Calculated properties

Compound; System; Method; N-In bond length of the newly formed bond in the product [Å]; H-N bond length of the newly formed bond in the product [Å]
clean InN (10-10); "reaction NH3(g) → NH2* + H* (dissociative adsorption; NH2 goes to the In atom and H to the N atom) at two bonded surface atoms (bare In and bare N), 1.61 nm² cell"; r²SCAN+rVV10; 2.24; 1.02